DFT results

Formula & Symmetry & Case & Functional & Remark & Result \\
\hline
one S atom on free-standing monolayer h-BN, single B vacancy with 3 rim atoms replaced by O & - & - & r²SCAN+rVV10 & r2SCAN+rVV10 missed the one such barrier measured; bonds of the sheet break open & energy relative to the free atom (at the transition state for passing through) 1.75 eV; energy relative to an adatom on the pristine sheet (at the transition state for passing through) 2.49 eV \\
amorphous In-Ga-Zn oxide (In:Ga:Zn = 2:3:1) & - & O atom (bonded to 2 In and 1 Ga; 2.77 Å from the defect) at an O vacancy (charge 0; the missing O was bonded to 1 In, 1 Ga and 2 Zn; nearest metals Ga at 1.3 Å, Zn at 1.8 Å, Zn at 1.9 Å, In at 2.4 Å and In at 3.3 Å) & LAK on r²SCAN geometries & such values missed their lab check; a learned potential made the glass & quadrupole coupling C_Q of ¹⁷O 5.08 MHz \\
pristine InAs(110) & - & etch step CH3F(g) → CH3 (on 1 As) + F (on 1 In) (CH3F breaking its C-F bond), A_cell = 1.57 nm² & r²SCAN+rVV10 & not checked against measurements & activation barrier (from the adsorbed state) 0.67 eV; transition-state energy (relative to the separated reactants) 0.22 eV; reverse barrier 1.47 eV \\
α-PbO2-type TiO2 with 3 V for Ti and 1 Li for Ti in 16 formula units & - & lowest arrangement found, stress-free & HSE06 on r²SCAN+rVV10 geometries & the same calculation in r2SCAN+rVV10 missed its lab check; these methods wrongly put other TiO2 phases below rutile; the α-PbO2-type cell's phonons weren't tested & energy relative to the rutile phase 1.5 meV per formula unit \\
the reaction Ir(cyclo[C(CHCH3)CHCHCHCH])* → Ir* + cyclo[C(CHCH3)CHCHCHCH]* on Ir(111) precovered with 3.9 N per nm² & - & 1.03 nm² cell & r²SCAN+rVV10//rev-vdW-DF2 & the same calculation in rev-vdW-DF2 missed its lab check on clean surfaces' barriers; DFT didn't follow the whole path & activation barrier from the adsorbed reactant 2.53 eV; reverse activation barrier from the separately adsorbed products 2.10 eV; energy of the transition state less that on the clean surface, both relative to the gas 1.81 eV \\
fluorinated anatase TiO2(101), with 10.3 F per nm² & - & reaction Ti* + 4 F* + 4 HI(g) → Ti vacancy + TiI4(g) + 4 HF(g) at a top Ti atom (originally bonded to 4 O and 2 F), 1.16 nm² cell & r²SCAN+rVV10 & this method missed its lab check on which materials etch & overall reaction energy per atom removed 4.76 eV \\
Pd solute at the (20-21)[1-210] symmetrical tilt grain boundary in hcp Ru & - & 1 solute atom per 0.72 nm² & RPBE & only its sign in r2SCAN was checked against measurements & Rice-Wang change in the work of separation per solute atom (negative if embrittling) (solute left where the cleavage finds it) -0.54 eV \\
OsAl & Pm-3m & Ru diffusion via vacancies, occupying the Al lattice site, associated with a missing Al atom & RPBE on r²SCAN geometries & not checked against measurements; an upper bound; activation energies built on it missed their lab check & migration barrier (in all three dimensions) 4.22 eV; top of the highest hop in which the guest moves (above the lowest guest-vacancy pair) 1.92 eV \\
pristine copper (111) substrate & - & Cl atom (in BCl2; bonded to B, and to Cu of the surface) of the adsorbed product of the step BCl3 → BCl2* + Cl*, surface coverage 1.14 nm⁻² & r²SCAN ΔSCF on r²SCAN+rVV10 geometries & not checked against measurements; the product may have lower forms & core-level Cl 2p3/2 binding-energy shift (relative to Cl bonded to B in gaseous BCl3, after adding the adsorbate-free surface's work function) -2.93 eV; initial-state part of the Cl 2p3/2 shift (relative to Cl bonded to B in gaseous BCl3, after adding the adsorbate-free surface's work function) 0.00 eV; final-state (screening) part of the Cl 2p3/2 shift (relative to Cl bonded to B in gaseous BCl3, after adding the adsorbate-free surface's work function) -2.93 eV \\
AlSb & F-43m & Si-on-Al substitution, RTA at 300 K, 1×10²⁰ cm⁻³ defects in the -1 charge state, Si displaced on relaxation into an interstitial–vacancy-like pair, without phonon–carrier scattering & r²SCAN + T-matrix and Boltzmann transport & this method missed its lab check on dopants that give free carriers; the defect's scattering is probably a little low & phonon frequency (below which 50% of the heat is carried) 0.92 THz; phonon mean free path (below which 50% of the heat is carried) 160 nm \\
the reaction Ti(Cp)* + H* → Ti* + CpH* on Si/Ti-terminated Ti5Si3(0001) & - & - & RPBE//rev-vdW-DF2 & this method puts whole depositions too far uphill; the program warned about an electronic state & reaction energy (each species adsorbed separately) 2.46 eV \\
InP & F-43m & primary In recoil, [0.27 -0.77 1] knock-on in a 144-atom cell at 0 K, 4-fold coordinated by P, launched 48° from the vector to a bonded neighbour, initial line of flight passing 1.0 Å from the In atom 4.0 Å ahead & r²SCAN molecular dynamics & - & greatest kinetic energy of any other atom (after a recoil of 17.2 eV) 2.9 eV \\
quartz-type GeO2 & - & Y-on-Ge substitution, charge +1, spin 1, about C1 symmetry, nucleus: Ge with 4 O at 1.72 to 1.81 Å, 4.04 Å from the atom with the most spin & r²SCAN on HSE06 geometries & a lower, rearranged state exists; the ground state is unsure & quadrupole coupling eQVzz/h of ⁷³Ge -27.0 MHz; net spin on the atom (in its Voronoi cell) -0.010 electrons \\
NiSi2 & Fm-3m & Co migration by the interstitial mechanism & optB86b-vdW on r²SCAN geometries & not checked against measurements & migration barrier (in all three dimensions) 2.63 eV; solution energy at the highest saddle (against bulk Co) 2.78 eV; energy of the true interstitial above the lowest form, where it takes a host atom's site 0.47 eV; migration barrier as a true interstitial, never resting on a host atom's site 5.16 eV \\
elementary step *CH3NCHC(CH2)OH → *CH3NCHC(CH2)O + *H on the Ni/Si-terminated (010) facet of NiSi in the cell setting with b < a < c & - & - & optB88-vdW//rev-vdW-DF2 & the same calculation in rev-vdW-DF2 missed its lab check & activation barrier from the adsorbed reactant 0.32 eV; energy of the transition state relative to the gas-phase reactant -2.36 eV \\
rutile SnO2 & P4_2/mnm & Cr-on-Sn substitution, total spin moment of 2 μB in the +2 charge state and 1 μB in the +1 charge state & DD-r²SCAN & the spin is unsure; such values missed their lab check & vertical emission energy if radiative (electron capture at charge +2) 1.73 eV; vertical photoionization energy (hole release from charge +2) 2.26 eV \\
4H-SiC(0001), with one H on each top Si atom & - & band of the rock of CH3 bonded to Si (the 3rd highest in wavenumber of 3 such; one mode per cell) at the reacting site after the step Si-H* + SiMe3(NMe2) → Si-SiMe3* + HNMe2, 1.0 nm² cell & DFT (PBEsol) & not checked against measurements; the product may have lower forms & infrared intensity (per cell, field normal to the surface) 0.0 km/mol \\
Ca at the Σ3 (110) twist grain boundary in bcc Mo & - & one solute atom per 0.84 nm² & DFT (PBEsol) & only its sign in r2SCAN was checked against measurements & Rice-Wang change in the work of separation per solute atom (negative if embrittling) (solute left where the cleavage finds it) -3.19 eV \\
aqueous OH⁻ attack on the Si-H bond of the silicon native oxide model cluster Si(OSiH3)(SiH3)2-H in the presence of N(CH3)4⁺ & - & 3 more waters included explicitly, 1 mol dm⁻³ etchant with its components already associated, proceeds associatively & ωB97M-V/SMD//B3LYP-D4 & this method missed its lab check; rough, as its top isn't a saddle & gas-phase electronic part of the Gibbs energy barrier at 25 °C 53.8 kJ/mol; continuum solvation part of the Gibbs energy barrier at 25 °C -9.8 kJ/mol; zero-point part of the Gibbs energy barrier at 25 °C -12.3 kJ/mol; thermal enthalpy part of the Gibbs energy barrier at 25 °C -2.9 kJ/mol; entropic (-TΔS) part of the Gibbs energy barrier at 25 °C 6.1 kJ/mol \\
beta-Ga2O3 & - & C-on-O substitution complexed with a Hf-on-Ga substitution, charge -1, on the Ga site with 6 O at 1.94 to 2.08 Å and the O site with 4 Ga at 1.87 to 2.08 Å, atom: Ga with 1 C at 1.92 Å and 5 O at 1.93 to 2.48 Å, 1.9 Å from the defect & r2SCAN meta-GGA & - & Bader charge of Ga (ground state) 1.76 e; change in the Bader charge of Ga (from the perfect crystal) -0.24 e \\
hydroxylated monoclinic HfO2(-111) surface bearing 2.3 terminal OH and 2.3 bridging OH per nm² & - & reaction O-H* + GeI4 → O-GeI3* + HI (first ligand exchange), A_cell = 1.31 nm² & r²SCAN+rVV10 & - & highest occupied level of the slab (before the step, relative to vacuum) -7.02 eV; lowest unoccupied level of the slab (before the step, relative to vacuum) -2.18 eV; highest occupied level of the slab (after the step, with any gaseous product gone, relative to vacuum) -6.90 eV; lowest unoccupied level of the slab (after the step, with any gaseous product gone, relative to vacuum) -3.96 eV \\
amorphous In-Ga-Zn oxide (In:Ga:Zn = 1:2:1) & - & O atom (bonded to 2 In, 1 Ga and 1 Zn; 3.49 Å from the defect) at interstitial H (charge -1; as a hydroxyl; nearest metals In at 2.5 Å, Zn at 2.6 Å, In at 2.7 Å, In at 2.7 Å and Zn at 2.8 Å) & HSE06 on r²SCAN geometries & such values missed their lab check; a learned potential made the glass; it may ionize in a larger cell; metals trap two of the electrons, and in HSE06 such forms are almost never as stable as charge +1; includes a lasting rearrangement of the glass; the sign means little, as η is near 1 & quadrupole coupling C_Q of ¹⁷O 2.79 MHz \\
AlAs (F-43m) with O replacing 1.56% of the As atoms (3.4×10²⁰ cm⁻³) & - & without spin-orbit coupling, r2SCAN cell size and shape kept as before doping, periodically spaced neutral dopants, local point group 3m & LAK on r²SCAN geometries & not checked against measurements & band velocity relative to the undoped band's (corrected for the array's band folding, conduction band, at the level that one electron per dopant would reach) 0.98; spectral weight kept by the unfolded band (conduction band, at the level that one electron per dopant would reach) 86 %; share of the band on O (conduction band, at the level that one electron per dopant would reach) 1.1 %; share of the band on the replaced atom before doping (conduction band, at the level that one electron per dopant would reach) 0.7 % \\
zincblende ZnS & - & S-vacancy-assisted migration of S-site N, path: the lowest for long-range travel, charge +1 & DFT (PBEsol) & not checked against measurements & lowest principal value of the saddle's elastic dipole less the ground state's orientation average (positive if it expands the crystal) -10.1 eV; middle principal value of the saddle's elastic dipole less the ground state's orientation average (positive if it expands the crystal) -3.3 eV; highest principal value of the saddle's elastic dipole less the ground state's orientation average (positive if it expands the crystal) 3.6 eV \\